crystal  case  functional  result
second intermediate in the aqueous cleavage of the Si-C bond of SiF3-CH2Si(OH)3 (a cluster model of SiC or SiCO) by HF2⁻  3 further explicit waters, etchant at 1 mol/L, associative path; at this point: adduct  ωB97M-V/SMD//B3LYP-D4  Wiberg bond order (WBO) of the silicon–carbon bond to the leaving group 0.65; IAO atomic charge at the Si centre 1.91 e; charge of the departing C atom in the intrinsic atomic orbital basis -1.19 e
second transition state in the aqueous cleavage of the Si-C bond of SiF3-CH2NH2 (a cluster model of a low-k film, as made or after a plasma) by F⁻  3 further explicit waters, etchant at 1 mol/L, associative path; at this point: Si-F forms  ωB97M-V/SMD//B3LYP-D4  Wiberg bond order (WBO) of the silicon–carbon bond to the leaving group 0.69; IAO atomic charge at the Si centre 1.88 e; charge of the departing C atom in the intrinsic atomic orbital basis -0.56 e; Wiberg index of the developing Si···F bond 0.15
third transition state in the aqueous cleavage of the Si-C bond of SiF3-CH2NH2 (a cluster model of a low-k film, as made or after a plasma) by water  3 further explicit waters, in pure water, associative path; at this point: Si-C breaks and H transfer  ωB97M-V/SMD//B3LYP-D4  Wiberg bond order (WBO) of the silicon–carbon bond to the leaving group 0.23; IAO atomic charge at the Si centre 1.96 e; charge of the departing C atom in the intrinsic atomic orbital basis -0.59 e
first transition state in the aqueous oxidation of the Si-C bond of Si(OH)F2-CH3 (a cluster model of a low-k organosilicate) by H2SO5  3 further explicit waters, etchant at 1 mol/L, its parts already together, multistep oxidation; at this point: Si-O forms and 2 H transfers  ωB97M-V/SMD//B3LYP-D4  Wiberg bond order (WBO) of the silicon–carbon bond to the leaving group 0.82; IAO atomic charge at the Si centre 1.91 e; charge of the departing C atom in the intrinsic atomic orbital basis -0.94 e; Wiberg index of the developing Si···O bond 0.27
aqueous Si(OH)-CH2 at a corner of the cage Si4(CH2)6, whose other corners bear H  reactant, before attack at the bond written as a dash  ωB97M-V/SMD//B3LYP-D4  Wiberg bond order (WBO) of the silicon–carbon bond to the leaving group 0.82; IAO atomic charge at the Si centre 1.58 e; charge of the departing C atom in the intrinsic atomic orbital basis -1.10 e; HOMO eigenvalue -9.589 eV; LUMO energy (may be a diffuse state) 0.793 eV